{"compound": "SrCuAlSe3", "space_group": "P21/m", "method": "r2SCAN", "conduction-band effective mass along b [m_0]": 0.37, "m_e* at 14° from [101] [m_0]": 0.78, "m_e* at 10° from [10−1] [m_0]": 1.5}
{"compound": "FrLa2CuS4", "space_group": "Cmcm", "method": "r²SCAN+rVV10", "conduction-band effective mass along a [m_0]": 0.41, "conduction-band effective mass along b [m_0]": 1.0, "effective mass of electrons along the crystallographic c axis [m_0]": 1.8}
{"compound": "Ba3MoO6", "space_group": "R-3", "method": "r2SCAN", "electron eff. mass (ab plane) [m_0]": 1.4, "effective mass of electrons along the crystallographic c axis [m_0]": 1.8}
{"compound": "CaHf15O31", "space_group": "P1", "method": "r2SCAN", "m_e* (⊥ ac) [m_0]": 2.1, "electron effective mass along a direction 4° from [100] [m_0]": 4.6, "electron m* at 4° relative to the a–b plane normal [m_0]": 20}
{"compound": "C19H16ClNO", "space_group": "P-1", "method": "r²SCAN+rVV10", "m_e* at 18° from [111] [m_0]": 1.3, "m_e* at 26° from [11−1] [m_0]": 3.0, "m_e* at 20° from [1−10] [m_0]": 5.6}
{"compound": "Ca3WO5Cl2", "space_group": "Pnma", "method": "r2SCAN", "conduction-band effective mass along b [m_0]": 1.6, "effective mass of electrons along the crystallographic c axis [m_0]": 1.9}
{"compound": "Ac2ReO5", "space_group": "I4/m", "method": "r2SCAN", "electron eff. mass (ab plane) [m_0]": 9.5, "effective mass of electrons along the crystallographic c axis [m_0]": 6.6}
{"compound": "LiBaTmCl6", "space_group": "P-31c", "method": "r²SCAN+rVV10", "electron eff. mass (ab plane) [m_0]": 2.5, "effective mass of electrons along the crystallographic c axis [m_0]": 3.5}
{"compound": "lanthanum hydride oxide", "space_group": "P4/nmm", "method": "r2SCAN", "electron eff. mass (ab plane) [m_0]": 0.65, "effective mass of electrons along the crystallographic c axis [m_0]": 0.80}
{"compound": "CaSn2I6", "space_group": "R-3m", "method": "r²SCAN+rVV10", "electron eff. mass (ab plane) [m_0]": 0.28, "effective mass of electrons along the crystallographic c axis [m_0]": 10}
{"compound": "Ba4SiAs4", "space_group": "P42/nmc", "method": "r²SCAN+rVV10", "electron eff. mass (ab plane) [m_0]": 0.48, "effective mass of electrons along the crystallographic c axis [m_0]": 0.74}
{"compound": "C5H11NO", "space_group": "Fdd2", "method": "r²SCAN+rVV10", "effective mass of electrons along the crystallographic c axis [m_0]": 2.6, "conduction-band effective mass along a [m_0]": 4.5, "conduction-band effective mass along b [m_0]": 4.8}